First-principles data

crystal & symmetry & functional & result \\
\hline
Mn(O$_{2}$)(OH)$_{2}$·4H$_{2}$O & #15 & r2SCAN+U+rVV10 & net magnetization 0.00 μ_B/atom \\
YCu3CrTc3O12 & R-3 & r2SCAN+U+rVV10 & E$_{form}$ -1.84 eV atom⁻¹ \\
HfNbMn$_{3}$Ga & #186 & r²SCAN & mass density 9.06 g cm⁻³; decomposition energy ΔE$_{d}$ (compound minus competing phases) 9 meV per atom; cohesive energy per atom 4.47 eV atom⁻¹; electronic DOS g(E$_{F}$) 0.61 per eV per atom \\
BaNi$_{2}$Fe$_{2}$N$_{4}$ & #6 & r²SCAN & mass density 6.06 g cm⁻³; decomposition energy ΔE$_{d}$ (compound minus competing phases) 79 meV per atom; cohesive energy per atom 4.70 eV atom⁻¹; electronic DOS g(E$_{F}$) 0.22 per eV per atom \\